First-principles data

Calculations on tetragonal ordered TiNiCuIn0.5Al0.5 (P-4m2) (on the lattice of Ti2Pt2Cu2InAl) with r²SCAN+rVV10 yield an electronic density of states near the Fermi level (within about 0.2 eV) of 0.542 states/eV per atom.
Calculations on ZrW2Mo5 (I4/mmm) (on the lattice of TaW2Mo5) with PBEsol yield an electronic density of states near the Fermi level (within about 0.2 eV) of 0.523 states/eV per atom.
With LDA, we obtain for cubic TiTaNb2 (Fm-3m) an electronic density of states near the Fermi level (within about 0.2 eV) of 1.748 states/eV per atom, an average band velocity magnitude at EF of 4.286 10⁵ m/s, a G_Hill of 26.37 GPa, a VRH Young's modulus of 75.36 GPa, a C11 of 230.6 GPa and a C12 of 150.1 GPa.
With optPBE-vdW, we obtain for orthorhombic Sr2Mg2HfScAu4 (C222) an electronic density of states near the Fermi level (within about 0.2 eV) of 0.974 states/eV per atom.
With HSE06, we obtain for La2SnSe (P4/mmm) an electronic density of states near the Fermi level (within about 0.2 eV) of 0.176 states/eV per atom, an average band velocity magnitude at EF of 6.039 10⁵ m/s, a G_Hill of 32.92 GPa, a VRH Young's modulus of 83.00 GPa, a C11 of 92.97 GPa and a C12 of 58.82 GPa.
Calculations on hexagonal ScZrN (P-6m2) (+1.5% biaxial strain in the (11-20) plane, other dimensions held) with PBEsol yield an electronic density of states near the Fermi level (within about 0.2 eV) of 0.376 states/eV per atom, an energy relative to the unstrained structure of 6.314 meV atom⁻¹ and a mean in-plane normal stress in the tension-positive convention of 4.240 GPa.
Calculations on C2Si3 (Cm) with vdW-DF-cx (remark: doubtful) yield an electronic density of states near the Fermi level (within about 0.2 eV) of 0.220 states/eV per atom.
Calculations on tetragonal CdNbPt2 (P4/mmm) with r²SCAN-L yield an electronic density of states near the Fermi level (within about 0.2 eV) of 0.423 states/eV per atom.
Calculations on orthorhombic Ga3AlN3Sb (Amm2) with HSE06 yield an electronic density of states near the Fermi level (within about 0.2 eV) of 0.125 states/eV per atom, a G_Hill of 57.49 GPa, a VRH Young's modulus of 145.2 GPa, a νH of 0.263, a polycrystalline longitudinal sound velocity of 5.612 km/s and a transverse acoustic velocity vT in polycrystalline form of 3.183 km/s.
Calculations on monoclinic Au4AgIn (C2/m) (+0.8% uniaxial strain along [001]) with HSE06 yield an electronic density of states near the Fermi level (within about 0.2 eV) of 0.268 states/eV per atom, an energy relative to the unstrained structure of 0.371 meV atom⁻¹ and a uniaxial stress σ (positive in tension) of 0.652 GPa.
Calculations on tetragonal LaZnN (P42/mmc) with PBEsol yield an electronic density of states near the Fermi level (within about 0.2 eV) of 0.583 states/eV per atom, a G_Hill of 50.97 GPa, a VRH Young's modulus of 130.9 GPa, a C11 of 167.9 GPa, a C12 of 73.14 GPa and a C13 of 74.72 GPa.
Calculations on orthorhombic In3SbP2As2 (Amm2) with mTASK yield an electronic density of states near the Fermi level (within about 0.2 eV) of 0.159 states/eV per atom.